Calculated properties

- lone Cr ad-atom on Os(0001): r2SCAN+rVV10 (remark: this method missed its lab check on metal adatoms; functionals disagree on its spin) energy change on adsorbing an isolated atom on the surface (negative if bound) -3.461 eV
- a single Pt adatom on Ru(0001) under 1.5% of biaxial tension: r2SCAN+rVV10 (remark: this method missed its lab check on metal adatoms) energy change on adsorbing an isolated atom on the surface (negative if bound) -5.704 eV
- single In adatom on Si(100)-(2×1), with one OH and one H on each dimer, and every OH on the same side of the row: HSE06+D3(BJ)//r2SCAN+rVV10 (remark: the same calculation in r2SCAN+rVV10 missed its lab check on metal adatoms; may depend on the cell and k-mesh) energy change on adsorbing an isolated atom on the surface (negative if bound) -1.578 eV
- Co monomer on Cu(100) with a quarter of the first-layer atoms replaced by Cr: r2SCAN+rVV10 (remark: this method missed its lab check on metal adatoms; the added element's arrangement is assumed) energy change on adsorbing an isolated atom on the surface (negative if bound) -3.487 eV